First-principles data

NdNiPdAl3 in P6_3/mmc, -1% equibiaxial strain in (0001) | DFT-PBEsol | magnetic moment 0.56 μ_B/atom
MnPb3Se2Te2 in Pm | DFT-PBEsol (remark: not the ground state) | magnetic moment 0.62 μ_B/atom
Al2TaCo3 in Cm | DFT-PBEsol | magnetic moment 0.08 μ_B/atom
Mn3AsF12 in Im-3m | PBE+U | magnetic moment 0.88 μ_B/atom
VS2, nanosheet | MS2 | magnetic moment 0.32 μ_B/atom
Fe6AgSn4 in R-3m | DFT-PBE | magnetic moment 1.13 μ_B/atom
ordered TiTa0.5Nb0.5Co4 in P3m1 | DFT-PBE | magnetic moment 0.32 μ_B/atom
RhCo in P3m1, (0001)-plane biaxial strain: +2.4%, cell clamped out of plane | DFT-PBEsol | magnetic moment 0.88 μ_B/atom
CoZnO2 in P1, using the MnZnO2 cell parameters | DFT-HSE06 | magnetic moment 0.00 μ_B/atom
LiNi2O2F in P4/nmm | PBE+U | magnetic moment 0.00 μ_B/atom
Ni2FeNbO6 in R3 | DFT-r2SCAN | magnetic moment 0.50 μ_B/atom
LaNiGe2O7 in Cmme | DFT-r2SCAN | magnetic moment 0.27 μ_B/atom
NiO, nanosheet | DFT-HSE06 | magnetic moment 0.00 μ_B/atom
VSnS2Se2, nanosheet | PW91 | magnetic moment 0.16 μ_B/atom
ordered VSSe0.5Te0.5, nanosheet | DFT-PBEsol | magnetic moment 0.25 μ_B/atom
Cr2OSeI2 in Pmm2 | rev-vdW-DF2 | magnetic moment 1.00 μ_B/atom